{"formula": "HF2⁻ attack on a VO(OH)2-OVO(OH)2 cluster representing V2O5 with V–O bond rupture in aqueous medium", "case": "3 additional explicit water molecules, 1 M etchant, pathway in which the metal first binds the incoming group", "xc": "ωB97M-V/C-PCM//B3LYP-D4", "remark": "this method missed its lab check; includes the metal's uptake of water; the metal may hold too few waters; forms with a further bridge, which can be much lower, were left out", "Gibbs energy of the product complex relative to the separated reactants (25 °C) [kJ/mol]": 6.0}
{"formula": "loss of one N atom from adsorbed NHN to the Mo(111) surface, leaving NH* and N*", "xc": "harmonic transition-state theory on rev-vdW-DF2", "remark": "this method missed its lab check on barriers", "log10 of the forward rate constant in s⁻¹ (200 °C)": 12.4, "log10 of the forward rate constant in s⁻¹ (300 °C)": 12.6, "log10 of the forward rate constant in s⁻¹ (400 °C)": 12.7, "log10 of the backward rate constant in s⁻¹ (300 °C, per site at unit coverages)": -4.9}
{"formula": "gas-phase dissociative electron attachment e⁻ + InCl2(NHtBu) → InCl(NHtBu) + Cl⁻", "xc": "ωB97M-V//ωB97X-D3(BJ)", "remark": "not checked against measurements", "thermochemical threshold energy at 0 K [eV]": 0.32}
{"formula": "Ge–H bond cleavage in the germanium cluster model GeH(GeH3)2-H by OH⁻ in aqueous solution", "case": "adduct-free direct pathway, 1 M etchant, 3 added explicit waters", "xc": "ωB97M-V/C-PCM//B3LYP-D4", "remark": "this method missed its lab check; rough, as its top isn't a saddle; ωB97M-V's barriers for Ge and SiGe are far above those from measured etch rates", "Gibbs energy barrier at 25 °C (largest rise from the reactants or any minimum reached first) [kJ/mol]": 134.0, "log10 of the Eyring rate per bond in s⁻¹ (25 °C, 1 mol/L of etchant)": -10.7}
{"formula": "amorphous indium zinc oxide with an atomic In:Zn ratio of 1:3", "case": "Zn atom (bonded to 4 O; 3.63 Å from the defect) at interstitial H (charge -1; as a hydroxyl; nearest metals Zn at 2.3 Å, Zn at 2.4 Å, Zn at 2.5 Å, Zn at 2.7 Å and Zn at 2.9 Å)", "xc": "LAK on r²SCAN geometries", "remark": "such values missed their lab check; a learned potential made the glass; it may ionize in a larger cell; metals trap two of the electrons, and in HSE06 such forms are almost never as stable as charge +1; includes a lasting rearrangement of the glass", "quadrupole coupling C_Q of ⁶⁷Zn [MHz]": -18.0}
{"formula": "TiCl4 adsorbed on bare RuAl(110)", "case": "coverage 1.00 per nm², intact", "xc": "r²SCAN+rVV10", "remark": "partly dissociated, with a bond stretched by over 18%; at best metastable, as a reacted form is lower in r2SCAN+rVV10", "deformation energy of the surface [eV]": 0.30, "deformation energy of the adsorbate [eV]": 4.06, "interaction energy of the deformed adsorbate and surface [eV]": -7.42, "nonlocal dispersion term of the adsorption energy [eV]": -0.70, "zero-point energy change on adsorption [eV]": -0.01, "highest harmonic wavenumber of the adsorbate [cm-1]": 353}
{"formula": "Ta", "sg": "Im-3m", "case": "under [210] uniaxial tensile stress", "xc": "DFT-r2SCAN", "true tensile stress (at 1% tensile strain) [GPa]": 1.60, "true tensile stress (at 2.5% tensile strain) [GPa]": 4.11, "true tensile stress (at 5% tensile strain) [GPa]": 7.87, "true tensile stress (at 7.5% tensile strain) [GPa]": 10.8, "true tensile stress (at 10% tensile strain) [GPa]": 12.3, "true tensile stress (at 12.5% tensile strain) [GPa]": 14.3}
{"formula": "alpha-quartz SiO2", "sg": "P3221", "case": "F-Ge pair (FO–GeSi), charge 0, spin 1/2, about C1 symmetry, nucleus: O with 1 Si at 1.60 Å and 1 Ge at 1.75 Å, 1.75 Å from the atom with the most spin", "xc": "PBEsol on HSE06 geometries", "isotropic ¹⁷O hyperfine coupling a [MHz]": -76.4, "axial ¹⁷O hyperfine coupling b (A∥ = a + 2b) [MHz]": -17.6, "quadrupole coupling eQVzz/h of ¹⁷O [MHz]": -5.92, "net spin on the atom (in its Voronoi cell) [electrons]": 0.109}
{"formula": "gas-phase reaction AsH2(tBu) + H2O → AsH(tBu)(OH) + H2", "xc": "CCSD(T)//PBE0-D3(BJ)", "remark": "not checked against measurements", "reaction enthalpy at 298 K [kJ/mol]": 28.9}
{"formula": "the gas-phase dissociation Sb(NH2)2 → Sb(NH2) + NH2", "xc": "r²SCAN-D4//ωB97X-D3(BJ)", "remark": "not checked against measurements; a ground state's spin is unsure", "bond dissociation energy at 0 K [eV]": 2.49}
{"formula": "HfZrO4", "sg": "Pc", "case": "Ga on Hf's site, an ordered alloy, in its lowest form at each charge", "xc": "DFT-HSE06", "remark": "not checked against measurements", "relaxation volume (charge -1, Fermi level at the valence band top) [Å³]": -0.2, "relaxation volume (charge -1, Fermi level at the conduction band bottom) [Å³]": -1.9, "slope of the formation energy with tensile biaxial strain in the (001) plane (charge -1, Fermi level at the valence band top) [meV/%]": 5, "slope of the formation energy with tensile strain under uniaxial stress along [100] (charge -1, Fermi level at the valence band top) [meV/%]": -4}
{"formula": "one Cr atom on free-standing monolayer 1T-HfSe2 with one Se vacancy in the upper face", "case": "where it lands from above", "xc": "r²SCAN+rVV10", "Bader charge of Cr [e]": 0.18, "Hirshfeld moment of Cr [μB]": 4.46, "net spin moment [μB]": 4, "shortest Cr-Hf distance [Å]": 2.92}
{"formula": "a shorted capacitor of tetragonal (P4mm) PbTiO3 (001) between Ir-ended IrAl(001) electrodes", "case": "16 cation planes thick, ending in TiO2 below and PbO above, CsCl-type IrAl strained to fit the film, abrupt single-domain model, polarized toward the top interface, planes counted from the interface that the polarization points away from", "xc": "r²SCAN+rVV10", "remark": "not checked against measurements; the electrode is strained by up to 8.3%", "out-of-plane polar cation-anion offset in cation plane 13 [Å]": 0.34, "out-of-plane polar cation-anion offset in cation plane 14 [Å]": 0.48, "out-of-plane polar cation-anion offset in cation plane 15 [Å]": 0.34, "out-of-plane polar cation-anion offset in cation plane 16 [Å]": 0.49}
{"formula": "Me2AlCl on bare NiAl(110)", "case": "molecular adsorbate, areal density 1.08 nm⁻²", "xc": "r²SCAN+rVV10", "remark": "this method missed its lab check", "adsorption energy (against half a free [AlMe2Cl]2 molecule) [eV]": -0.55}
{"formula": "amorphous indium gallium zinc oxide with an atomic ratio of In:Ga:Zn = 5:1:3", "case": "In atom (bonded to 5 O and 1 H; to 6 O without the defect; 2.22 Å from the defect) at an O vacancy holding one H (charge +1; as H on metal; the missing O was bonded to 3 In and 1 Ga; nearest metals Ga at 1.8 Å, In at 2.2 Å, In at 2.3 Å, In at 2.3 Å and In at 3.4 Å)", "xc": "DFT-r2SCAN", "remark": "such values missed their lab check, which had only other elements; a learned potential made the glass", "quadrupole coupling C_Q of ¹¹⁵In [MHz]": 260, "field-gradient asymmetry η": 0.75}
{"formula": "Y,Nb-codoped polar orthorhombic ZrO2 (Pca2₁) with 12.5% Y and 12.5% Nb on the cation sites", "case": "unstressed, one Zr24Y4Nb4O64 SQS, uniform polarization inversion, polar → tetragonal → reversed polar", "xc": "DFT (LDA)", "remark": "the same calculation in r2SCAN+rVV10 missed its lab check; real films switch at far lower fields", "intrinsic coercive field from the path's steepest slope (forward) [MV/cm]": 8.9, "intrinsic coercive field from the path's steepest slope (backward) [MV/cm]": 8.5}